self-consistent phonons (a learned potential corrected by r2SCAN+rVV10, on DFT's structure as the potential relaxed it when warm) predicts that orthorhombic InS [Pnnm] has a vibrational free energy at 600 K by SCPH in a potential corrected to r2SCAN of -161.9 meV per atom, a volume at 600 K by SCPH in a potential corrected to r2SCAN of 23.81 Å³ per atom and an anharmonicity σ at 600 K by SCPH in a potential corrected to r2SCAN+rVV10 of 0.331.